{"formula": "Y2ZnAl", "sg": "Amm2", "case": "neutral Y interstitial, 24-atom cell", "xc": "r2SCAN+D3(BJ)", "mean density of states in a window of roughly ±0.4 eV centred on EF [states/eV per atom]": 0.788}
{"formula": "WMo3Se4Te4", "sg": "Pmm2", "case": "substitutional Ta on the Mo site (site 3 of 3), 1 in 6", "xc": "DFT-r2SCAN", "net spin magnetisation per cell [μB]": 0.908, "maximum atom-resolved spin moment [μB]": 0.282}
{"formula": "FeTaTe3", "sg": "P21/m", "xc": "PBEsol+DMFT", "largest local d moment surviving at long times in the paramagnet [μB]": 1.885, "maximum short-time (τ = 0) d-shell moment [μB]": 2.343}
{"formula": "ordered HfSe1.75Te0.25", "sg": "P3m1", "case": "neutral Se vacancy (site 7 of 7), 36-atom cell, from the pure elements", "xc": "rVV10", "energy of formation [eV]": 3.57}
{"formula": "LaGeI", "sg": "P-3m1", "xc": "r2SCAN+D3(BJ)", "mean density of states in a window of roughly ±0.4 eV centred on EF [states/eV per atom]": 0.288}
{"formula": "hexagonal MgB2", "case": "substitutional Y on the Mg site, 1 in 8", "xc": "LDA+SOC", "mean density of states in a window of roughly ±0.4 eV centred on EF [states/eV per atom]": 0.206}
{"formula": "TiTa", "sg": "P4/nmm", "case": "(001) surface, 12.9 Å film", "xc": "vdW-DF3-opt1", "mean density of states in a window of roughly ±0.2 eV centred on EF [states/eV per atom]": 1.577}
{"formula": "Ni2CuIn2", "sg": "P-3m1", "case": "(10-10) surface, 14.3 Å film", "xc": "DFT-PBEsol", "calculated band-gap energy [eV]": 0.00}